DFT results

At the PBEsol ΔSCF on HSE06 geometries level, an Al atom (bonded to 4 O at 1.75 to 1.82 Å; 1.3 Å from the defect's centre; 0.1 Å into the amorphous InGaZnO4 from the interface) at an O vacancy with added 2 Cl (charge 0; 0.9 Å into the amorphous InGaZnO4 from the interface) in a stack of a-Al2O3/a-InGaZnO4 stack (remark: atoms' shifts narrowly missed their lab check; one small model of the interface; includes a wider rearrangement of the stack; the frozen core made Al's shifts 12% off in test molecules; the band offset between the layers probably has the wrong sign) shows a core-level Al 2p binding-energy shift (relative to the mean line inside the amorphous Al2O3 without the defect) of -0.14 eV, an initial-state part of the Al 2p shift (relative to the mean line inside the amorphous Al2O3 without the defect) of 0.05 eV and a final-state (screening) part of the Al 2p shift (relative to the mean line inside the amorphous Al2O3 without the defect) of -0.19 eV.
At the PBEsol ΔSCF on r²SCAN geometries level, substitutional Sc on the Al site (Sc_Al) in aluminum arsenide (AlAs) (charge 0, atom: Al with 4 As at 2.45 to 2.46 Å, 4.1 Å from the defect) (remark: such values missed their lab check, which had only other elements; one k-point can split like atoms by about 0.3 eV) shows a core-level Al 2p binding-energy shift (relative to the perfect crystal) of 0.01 eV.
At the HSE06 ΔSCF level, an Al atom (bonded to 5 O at 1.88 to 2.05 Å; 4.1 Å from the defect's centre; 2.1 Å into the amorphous Al2O3 from the interface at the Si face (0001) of 4H-SiC) at interstitial H (charge +1; 4.0 Å into the amorphous Al2O3 from the interface at the Si face (0001) of 4H-SiC) in a stack of Al2O3 on (0001) 4H-SiC (remark: atoms' shifts narrowly missed their lab check; one small model of the interface; the frozen core made Al's shifts 12% off in test molecules) shows a core-level Al 2p binding-energy shift (relative to the same atom without the defect) of 0.46 eV.
At the HSE06 ΔSCF level, an Al atom (bonded to 1 H at 1.62 Å and 4 O at 1.86 to 1.91 Å; bonded to the added H; 4.3 Å into the amorphous Al2O3 from the interface at the Ga face (0001) of GaN) at interstitial H (charge -1; 5.2 Å into the amorphous Al2O3 from the interface at the Ga face (0001) of GaN) in a stack of GaN(0001)–Al2O3 interface structure (remark: atoms' shifts narrowly missed their lab check; one small model of the interface; the glass has partly ordered; atoms move off their sites; the frozen core made Al's shifts 12% off in test molecules) shows a core-level Al 2p binding-energy shift (relative to the same atom without the defect) of -1.06 eV.
According to HSE06 ΔSCF, an Al atom (bonded to 5 O at 1.79 to 2.12 Å; bonded to the added O; 2.7 Å into the amorphous Al2O3 from the interface) at interstitial O (charge 0; 2.9 Å into the amorphous Al2O3 from the interface) in a stack of amorphous Al2O3 on amorphous InGa3Zn2O8 (remark: atoms' shifts narrowly missed their lab check; one small model of the interface; includes a wider rearrangement of the stack; the frozen core made Al's shifts 12% off in test molecules) has a core-level Al 2p binding-energy shift (relative to the same atom without the defect) of -0.08 eV.
According to HSE06 ΔSCF on r²SCAN geometries, Cl on O's site next to Ga on Al's site in alpha-Al2O3 (R-3c) (charge +1, atom: Al with 5 O at 1.77 to 2.04 Å and 1 Cl at 2.25 Å, 2.3 Å from the defect) (remark: such values missed their lab check, which had only other elements) has a core-level Al 2p binding-energy shift (relative to the perfect crystal) of 0.60 eV.
According to PBEsol ΔSCF on HSE06 geometries, an Al atom (bonded to 4 O at 1.73 to 1.83 Å; 2.4 Å from the defect's centre; 0.8 Å into the amorphous Al2O3 from the interface) at an O vacancy with added H (charge +3; 1.2 Å into the amorphous In3GaZn2O8 from the interface) in a stack of a-Al2O3/a-In3GaZn2O8 stack (remark: atoms' shifts narrowly missed their lab check; one small model of the interface; includes a wider rearrangement of the stack; atoms move off their sites; the passivant doesn't stay bonded at the defect; the frozen core made Al's shifts 12% off in test molecules) has a core-level Al 2p binding-energy shift (relative to the mean line inside the amorphous Al2O3 without the defect) of 1.56 eV, an initial-state part of the Al 2p shift (relative to the mean line inside the amorphous Al2O3 without the defect) of 1.53 eV and a final-state (screening) part of the Al 2p shift (relative to the mean line inside the amorphous Al2O3 without the defect) of 0.03 eV.
According to r²SCAN ΔSCF on HSE06 geometries, an Al atom (bonded to 5 O at 1.81 to 2.00 Å; 2.7 Å from the defect's centre; 0.2 Å into the amorphous Al2O3 from the interface) at an O vacancy (charge +2; 0.5 Å into the amorphous HfO2 from the interface) in a stack of a-HfO2/a-Al2O3 stack (remark: atoms' shifts narrowly missed their lab check; one small model of the interface; includes a wider rearrangement of the stack; atoms move off their sites; the frozen core made Al's shifts 12% off in test molecules) has a core-level Al 2p binding-energy shift (relative to the mean line inside the amorphous Al2O3 without the defect) of 0.74 eV.
At the r²SCAN ΔSCF on HSE06 geometries level, an Al atom (bonded to 4 O at 1.75 to 1.79 Å; 3.2 Å from the defect's centre; 1.7 Å into the amorphous Al2O3 from the interface) at a Si dangling bond (backed by two Si and one O) with P in place of the Si (charge -1; spin moment 1 μB; 0.8 Å into the Si from the interface) in a stack of Al2O3 on (001) silicon (remark: atoms' shifts narrowly missed their lab check; one small model of the interface; the mean of any spin-split line; includes a wider rearrangement of the stack; the frozen core made Al's shifts 12% off in test molecules) shows a core-level Al 2p binding-energy shift (relative to the same atom without the defect) of -0.47 eV.
According to LAK ΔSCF on r²SCAN geometries, an Al atom (bonded to 4 O at 1.83 to 1.92 Å and 1 W at 3.22 Å; 2.0 Å from the defect's centre; 2.8 Å into the amorphous Al2O3 from the electrode's outer plane) at an O vacancy (1.4 Å outside the electrode's outer plane) in a stack of W(110)/a-Al2O3/W(110) stack with 6.2 extra O atoms per nm² (remark: atoms' shifts narrowly missed their lab check; one small model of the interface; the stack has a lower, rebuilt form; the shift's zero is unsure by a few tenths of an eV; the frozen core made Al's shifts 12% off in test molecules) has a core-level Al 2p binding-energy shift (relative to the mean line 3 to 5.5 Å from the metal in the amorphous Al2O3 without the defect) of -1.00 eV.
According to r²SCAN ΔSCF, the C-Al pair (C_N–Al_Si) in sinoite (disilicon dinitride oxide) (charge 0, atom: Al with 1 O at 1.69 Å, 2 N at 1.81 to 1.83 Å and 1 C at 1.96 Å, part of the defect) (remark: such values missed their lab check, which had only other elements; less sure, as charge may have moved towards the hole) has a core-level Al 2p binding-energy shift (relative to Al on Si's site at charge -1) of 0.55 eV and a final-state (screening) part of the Al 2p shift (relative to Al on Si's site at charge -1) of -0.19 eV.
According to HSE06 ΔSCF on r²SCAN geometries, Al on Hf's site next to Nb on Hf's site in monoclinic HfO2 (P21/c) (charge 0, atom: Al with 6 O at 1.85 to 2.07 Å, part of the defect) (remark: such values missed their lab check, which had only other elements) has a core-level Al 2p binding-energy shift (relative to Al on Hf's site at charge -1) of 0.13 eV.
At the HSE06 ΔSCF on r²SCAN geometries level, Bi substituting for Al in rhombohedral AlLaO3 (charge +2, atom: Al with 6 O at 1.86 to 1.91 Å, 3.9 Å from the defect) (remark: such values missed their lab check, which had only other elements) shows a core-level Al 2p binding-energy shift (relative to the perfect crystal) of 0.24 eV.
According to PBEsol ΔSCF on HSE06 geometries, an Al atom (bonded to 3 N at 1.87 to 1.88 Å and 1 Se at 2.38 Å; bonded to the added Se; 1.0 Å into the Al0.25Ga0.75N from the interface at the metal face (0001) of Al0.25Ga0.75N) at an N dangling bond (backed by two Si and one Al) with Se in place of the N (charge 0; 1.4 Å into the amorphous Si3N4 from the interface at the metal face (0001) of Al0.25Ga0.75N) in a stack of Al0.25Ga0.75N/Si3N4 heterostructure formed on the polar surfaces of Al0.25Ga0.75N (remark: atoms' shifts narrowly missed their lab check; one small model of the interface; the frozen core made Al's shifts 12% off in test molecules) has a core-level Al 2p binding-energy shift (relative to the same atom without the defect) of -0.38 eV, an initial-state part of the Al 2p shift (relative to the same atom without the defect) of -0.24 eV and a final-state (screening) part of the Al 2p shift (relative to the same atom without the defect) of -0.14 eV.
At the HSE06 ΔSCF on HSE06+D3(BJ) geometries level, an Al atom (bonded to 4 O at 1.71 to 1.89 Å; 1.7 Å from the defect's centre; 2.0 Å into the amorphous Al2O3 from the interface) at an O dangling bond (backed by two Al) (charge -1; 1.3 Å into the amorphous Al2O3 from the interface) in a stack of a-Al2O3 on monolayer WSe2 (remark: atoms' shifts narrowly missed their lab check; one small model of the interface; the frozen core made Al's shifts 12% off in test molecules) shows a core-level Al 2p binding-energy shift (relative to the mean line inside the amorphous Al2O3 without the defect) of -0.68 eV.
According to HSE06 ΔSCF on r²SCAN geometries, Hf on Al's site next to interstitial N in wurtzite AlN (P63mc) (charge -2, atom: Al with 5 N at 1.94 to 2.02 Å, 1.9 Å from the defect) (remark: such values missed their lab check, which had only other elements) has a core-level Al 2p binding-energy shift (relative to the perfect crystal) of -1.29 eV.
According to PBEsol ΔSCF on r²SCAN geometries, Ag on Zn's site next to Al on Zn's site in zinc-blende ZnS (F-43m) (charge 0, atom: Al with 4 S at 2.23 to 2.28 Å, part of the defect) (remark: such values missed their lab check, which had only other elements) has a core-level Al 2p binding-energy shift (relative to Al on Zn's site at charge +1) of -0.47 eV.
At the r²SCAN ΔSCF on HSE06 geometries level, an Al atom (bonded to 3 O at 1.67 to 1.78 Å and 1 F at 1.76 Å; bonded to the added F; 1.2 Å into the amorphous Al2O3 from the interface) at an O vacancy with added 2 F (charge 0; 1.8 Å into the amorphous Al2O3 from the interface) in a stack of amorphous Al2O3 on amorphous SiO2 (remark: atoms' shifts narrowly missed their lab check; one small model of the interface; includes a wider rearrangement of the stack; the frozen core made Al's shifts 12% off in test molecules) shows a core-level Al 2p binding-energy shift (relative to the mean line inside the amorphous Al2O3 without the defect) of 0.80 eV.
According to PBEsol ΔSCF on HSE06+D3(BJ) geometries, an Al atom (bonded to 4 O at 1.87 to 1.94 Å and 1 Sn at 2.66 Å; 1.3 Å from the defect's centre; 0.6 Å into the amorphous Al2O3 from the interface) at a regular Sn-Al bond with added H (charge +1; 0.3 Å into the SnO from the interface) in a stack of amorphous Al2O3 on SnO(001) (remark: atoms' shifts narrowly missed their lab check; one small model of the interface; the passivant doesn't stay bonded at the defect; the named bond stays whole, and another breaks; the frozen core made Al's shifts 12% off in test molecules) has a core-level Al 2p binding-energy shift (relative to the same atom without the defect) of 0.45 eV, an initial-state part of the Al 2p shift (relative to the same atom without the defect) of 0.52 eV and a final-state (screening) part of the Al 2p shift (relative to the same atom without the defect) of -0.07 eV.
According to HSE06 ΔSCF on r²SCAN geometries, the Ti-Al pair (Ti_Si–Al_Si) in 4H-silicon carbide (4H polytype, charge -1, on the Si site with 4 C at 1.89 to 1.90 Å and the Si site with 4 C at 1.88 to 1.89 Å, atom: Al with 4 C at 1.97 to 1.98 Å, part of the defect) (remark: such values missed their lab check, which had only other elements) has a core-level Al 2p binding-energy shift (relative to Al on Si's site at charge -1) of 0.09 eV.
At the PBEsol ΔSCF on r²SCAN geometries level, Al on B's site next to O on N's site in h-BN (P63/mmc) (at the measured lattice, charge -1, atom: Al with 2 N at 1.82 Å, 1 O at 1.91 Å and 1 B at 2.16 Å, part of the defect) (remark: such values missed their lab check, which had only other elements) shows a core-level Al 2p binding-energy shift (relative to Al on B's site at charge 0) of -1.32 eV.
According to HSE06 ΔSCF, an Al atom (bonded to 4 O at 1.72 to 1.84 Å; bonded to the added O; 1.0 Å into the amorphous Al2O3 from the interface) at an As dangling bond (backed by one Al, one Ga and one In) with O in place of the As (charge 0; 0.7 Å into the In0.5Ga0.5As from the interface) in a stack of Al2O3 on arsenic-terminated (001) In0.5Ga0.5As (remark: atoms' shifts narrowly missed their lab check; one small model of the interface; the alloy is an ordered stand-in; the frozen core made Al's shifts 12% off in test molecules) has a core-level Al 2p binding-energy shift (relative to the same atom without the defect) of -0.21 eV.